Simulation summary

Formula & Symmetry & Case & Method & Remark & Result \\
\hline
Cd$_{3}$ZnTe$_{3}$S & Pmm2, No. 25 & - & r²SCAN & without LO-TO splitting & highest phonon wavenumber at q = 0 (without LO–TO splitting) 256 cm⁻¹ \\
β-ZrSi & Cmcm & +1% biaxial strain in the (010) plane & GGA-PBEsol & without LO-TO splitting & highest phonon wavenumber at q = 0 (without LO–TO splitting) 390 cm⁻¹ \\
Mn$_{4}$Al$_{3}$Si & P4/mmm, No. 123 & (001) biaxial strain, ε = +0.75% & LDA & - & average DOS within approximately ±0.2 eV of the Fermi level 0.966 states/eV per atom; spin polarization near E$_{F}$ -50.67 %; maximum site-projected spin moment 1.806 μ_B \\
TaPt3 & P4/mmm & - & EAM (force field) & doubtful: it relaxed to a cell whose proportions differ from the given one's by over 8% & elastic stiffness constant C$_{44}$ 48.25 GPa; Poisson's ratio from the Hill-averaged bulk and shear moduli 0.432; longitudinal sound speed in the polycrystalline material 3.459 km/s; shear sound speed (polycrystalline) 1.200 km/s; Debye temperature (elastic) 161.9 K \\
antiperovskite Y$_{3}$AlC & - & - & AM05 & doubtful: differences from other cells or methods may come from unequal k-meshes, smearings or other settings; without LO-TO splitting & highest phonon wavenumber at q = 0 (without LO–TO splitting) 311 cm⁻¹ \\
TaNbC & P-1, No. 2 & - & HSE & - & average DOS within approximately ±0.4 eV of the Fermi level 0.227 states/eV per atom \\
Sc$_{2}$PbHfO$_{6}$ & R3, No. 146 & with the lattice vectors of Sc$_{2}$PbTiO$_{6}$ & HSE & - & calculated smallest valence-to-conduction band gap at the same k-point 4.401 eV \\
La$_{2}$AuCu & P4/mmm, No. 123 & - & HSE & - & average DOS within approximately ±0.2 eV of the Fermi level 0.577 states/eV per atom; ⟨v$_{F}$⟩ 6.431 10⁵ m/s; G$_{Hill}$ 23.86 GPa; Hill-averaged Young's modulus 62.98 GPa; elastic stiffness constant C$_{11}$ 96.61 GPa; elastic stiffness constant C$_{12}$ 39.80 GPa \\
K$_{3}$Ag$_{3}$Sb$_{2}$ & R-3m, No. 166 & - & r²SCAN & doubtful & reciprocal of the direction-averaged inverse hole effective mass 0.660 m0 \\
CsNO2 & C2 & - & SevenNet-0+D3(BJ) (machine-learned potential) & - & G$_{Hill}$ 4.80 GPa; Hill-averaged Young's modulus 13.18 GPa; Poisson's ratio from the Hill-averaged bulk and shear moduli 0.372; longitudinal sound speed in the polycrystalline material 2.787 km/s; shear sound speed (polycrystalline) 1.257 km/s; Debye temperature (elastic) 145.4 K \\
MgCd$_{3}$S$_{4}$ & R3m, No. 160 & -4.5% biaxial strain in (10-10), no Poisson relaxation & GGA-PBEsol & - & E(ε) − E(0) 44.64 meV atom⁻¹; average of the two in-plane principal stresses (tension taken as positive) -7.151 GPa \\
Cs$_{4}$SeTe & P4/mmm, No. 123 & - & PBEsol+D3(BJ) & - & calculated smallest valence-to-conduction band gap at the same k-point 1.756 eV \\